Crystal; Space group; Case; Method; Remark; Result
tetragonal NiAg2; I4/mmm, tetragonal; -; hybrid DFT (HSE06); -; incompressibility 113 GPa
tetragonal Cs2CuAuBr6; I4/mmm, tetragonal; -; SOGGA11; -; V/N 53.5 Å^3/atom
orthorhombic ordered W0.5Mo0.5Si0.5Ge1.5; Amm2, orthorhombic; -; HSE12+SOC; -; D(E) averaged from about 0.2 eV below to about 0.2 eV above EF 0.052 states/eV per atom
rhombohedral CaMnF6; R-3, rhombohedral; +1.5% (0001) biaxial strain; HISS; -; V/N 16.1 Å^3/atom
K2CaGeO4; I-4; -; BEEF-vdW; -; V/N 18.5 Å^3/atom
ZnGeIn4O8; R3m; -; SevenNet-l3i5 (machine-learned potential); -; incompressibility 127 GPa
SnPbGe2Si2; P-1; -; vdW-DF2; doubtful: it includes the strain energy of another functional's geometry; ΔH_mix relative to SnGeSi (C2/m) and PbGeSi (C2/m) 7.843 meV atom⁻¹
TiRhIrIn; F-43m; -; DFT (LDA); -; V/N 15.1 Å^3/atom
triclinic HfZrTiTe5S; P1, triclinic; -; r2SCAN+rVV10; -; D(E) averaged from about 0.4 eV below to about 0.4 eV above EF 0.346 states/eV per atom
Heusler MgPd2Sb; -; -; DFT (LDA); without LO-TO splitting; ω_max(Γ) 240 cm^-1
rhombohedral germanium carbide; R3m, rhombohedral; lattice parameters set to SiC values; DFT-PBEsol; -; theoretical band gap 1.89 eV
Y2Ag2ZnHgGa4; C222; -; HISS; -; D(E) averaged from about 0.2 eV below to about 0.2 eV above EF 0.275 states/eV per atom